Computed values

Formula & Case & Method & Remark & Result \\
\hline
TMS-functionalized α-cristobalite SiO2(101) with 2.4 O-TMS and 2.4 OH per nm² & C atom (in a molecule with no bond to the surface; bonded to 2 O and C) of intact adsorbed CF3COOH, adsorbate coverage of 0.61 per nm² & PBEsol ΔSCF on r2SCAN+rVV10 geometries & not checked against measurements; one of several forms of this termination; at best metastable, as a reacted form is lower; less sure, as electrons probably drifted into a level that the hole pulls down & core-level C 1s binding-energy shift (relative to C bonded to 2 O and C in gaseous CF3COOH) -1.50 eV \\
a-Al2O3 (7.2 OH/nm²) & C atom (bonded to 3 H and C; one of 8 alike) of intact adsorbed Ti(OiPr)4, adsorbate coverage of 0.45 per nm² & PBEsol ΔSCF on r2SCAN+rVV10 geometries & not checked against measurements; one small patch, and a learned potential made the glass; the surface is metastable, as it has a lower form; a bond of the surface opens & core-level C 1s binding-energy shift (relative to C bonded to 3 H and C in gaseous Ti(OiPr)4) -0.09 eV \\